| crystal | symmetry | case | theory | remark | result |
|---|---|---|---|---|---|
| TaSi | P63/mmc | (0001) surface, 14.8 Å film | DFT-PBEsol | doubtful | electronic density of states near the Fermi level (within about 0.2 eV) 0.615 states/eV per atom |
| Ge4Si3C | P3m1 | (11-20) surface, 5.7 Å film | PW91 | - | electronic density of states near the Fermi level (within about 0.2 eV) 0.253 states/eV per atom |
| rhodium monosilicide (010) | P21/c, no. 14 | thickness t = 4.6 Å | DFT-PBE | - | electronic density of states near the Fermi level (within about 0.2 eV) 0.444 states/eV per atom |
| Ga2NAs | R3m, no. 160 | - | DFT-PBEsol | - | electronic density of states near the Fermi level (within about 0.2 eV) 0.129 states/eV per atom |
| ThAl2 | P6/mmm | - | DFT-PBEsol | - | electronic density of states near the Fermi level (within about 0.2 eV) 0.253 states/eV per atom; Fermi-surface average of vF 4.337 10⁵ m/s |
| HfTiSi2 (010) | Pmc21, no. 26 | thickness t = 5.1 Å | DFT-PBE | - | electronic density of states near the Fermi level (within about 0.2 eV) 1.130 states/eV per atom |
| Cu3Sn (100) | Pmmn, no. 59 | thickness t = 8.7 Å | DFT-PBE | - | electronic density of states near the Fermi level (within about 0.2 eV) 0.353 states/eV per atom |
| MoP | P-6m2 | (11-20) surface, 4.9 Å film | DFT-PBE | doubtful | electronic density of states near the Fermi level (within about 0.2 eV) 0.399 states/eV per atom |
| PdNi (100) | Pmmn, no. 59 | thickness t = 6.7 Å | vdW-DF-cx | - | electronic density of states near the Fermi level (within about 0.2 eV) 1.864 states/eV per atom; spin polarization near the Fermi level -76.51 %; maximum local spin moment 0.891 μ_B |
| PdNiSi2 (001) | P21, no. 4 | thickness t = 9.3 Å | DFT-PBEsol | - | electronic density of states near the Fermi level (within about 0.2 eV) 0.338 states/eV per atom |
| TiMoN | I41md, no. 109 | - | DFT-PBE | - | electronic density of states near the Fermi level (within about 0.2 eV) 0.821 states/eV per atom |
| lanthanum hexaboride (111) | Pm-3m, no. 221 | thickness t = 9.5 Å | PW91 | - | electronic density of states near the Fermi level (within about 0.2 eV) 0.085 states/eV per atom |
| FeB-type titanium monosilicide | Pnma, no. 62 | - | DFT (LDA) | - | electronic density of states near the Fermi level (within about 0.2 eV) 0.319 states/eV per atom |
| GeSi2C2Sn | I-4m2, no. 119 | - | DFT-r2SCAN | - | electronic density of states near the Fermi level (within about 0.2 eV) 0.105 states/eV per atom |
| Heusler LiAg2In | - | - | DFT-r2SCAN | - | electronic density of states near the Fermi level (within about 0.2 eV) 0.275 states/eV per atom; Fermi-surface average of vF 12.79 10⁵ m/s |
| HfNb2VC4 (11-20) | R3m, no. 160 | thickness t = 7.9 Å | DFT-PBEsol | - | electronic density of states near the Fermi level (within about 0.2 eV) 0.412 states/eV per atom |
| PtPb4 (001) | Ccce, no. 68 | thickness t = 10.0 Å | DFT-PBEsol | - | electronic density of states near the Fermi level (within about 0.2 eV) 0.604 states/eV per atom |
| Pd3Li | Pm-3m, no. 221 | - | DFT-PBE | - | electronic density of states near the Fermi level (within about 0.2 eV) 0.986 states/eV per atom; Fermi-surface average of vF 3.084 10⁵ m/s |
| TiGa3 | - | film, in (100) orientation,, t ≈ 8 Å, outermost Ga atoms replaced with Ge | DFT (LDA) | - | electronic density of states near the Fermi level (within about 0.2 eV) 0.480 states/eV per atom |
| WGeSi (001) | C2/m, no. 12 | thickness t = 12.1 Å | DFT-PBEsol | - | electronic density of states near the Fermi level (within about 0.2 eV) 0.429 states/eV per atom |
| PtCoOSe (11-20) | R3m, no. 160 | thickness t = 7.7 Å | DFT-PBE | - | electronic density of states near the Fermi level (within about 0.2 eV) 0.718 states/eV per atom |
| Ta2PdSe6 | C2/m, no. 12 | 2D slab, 2L | r2SCAN+D3(BJ) | - | electronic density of states near the Fermi level (within about 0.2 eV) 0.131 states/eV per atom |
| NiMn | R-3m | (10-10) surface, 3.5 Å film | DFT-r2SCAN | doubtful | electronic density of states near the Fermi level (within about 0.2 eV) 1.870 states/eV per atom |
| iron diantimonide (001) | Pnnm, no. 58 | thickness t = 4.7 Å | PW91 | doubtful | electronic density of states near the Fermi level (within about 0.2 eV) 1.170 states/eV per atom |
| LiCu3 | I4/mmm, no. 139 | - | WC | - | electronic density of states near the Fermi level (within about 0.2 eV) 0.310 states/eV per atom; Fermi-surface average of vF 8.771 10⁵ m/s |
| niobium(II) sulfide (11-20) | P-6m2, no. 187 | thickness t = 6.5 Å | DFT-PBEsol | - | electronic density of states near the Fermi level (within about 0.2 eV) 0.656 states/eV per atom |
| LiBi | P4/mmm | (110) surface, 7.1 Å film | r2SCAN+D3(BJ) | - | electronic density of states near the Fermi level (within about 0.2 eV) 0.509 states/eV per atom |
| Hf2Au | - | (001) film, about 12 Å thick, with Zr for the outermost Hf | DFT-PBEsol | - | electronic density of states near the Fermi level (within about 0.2 eV) 1.141 states/eV per atom |
| alpha-zirconium monosilicide (010) | - | thickness t = 3.8 Å | DFT-PBEsol | - | electronic density of states near the Fermi level (within about 0.2 eV) 0.626 states/eV per atom |
| rutile-type rhodium(IV) oxide (110) | - | thickness t = 6.3 Å | DFT-r2SCAN | - | electronic density of states near the Fermi level (within about 0.2 eV) 0.729 states/eV per atom |
| VTaC2 (10-10) | R-3m, no. 166 | thickness t = 5.3 Å | DFT-PBE | - | electronic density of states near the Fermi level (within about 0.2 eV) 0.498 states/eV per atom |
| Fe5CoNi2 (010) | Cmm2, no. 35 | thickness t = 7.7 Å | vdW-DF-cx | - | electronic density of states near the Fermi level (within about 0.2 eV) 1.047 states/eV per atom; spin polarization near the Fermi level -44.32 %; maximum local spin moment 2.933 μ_B |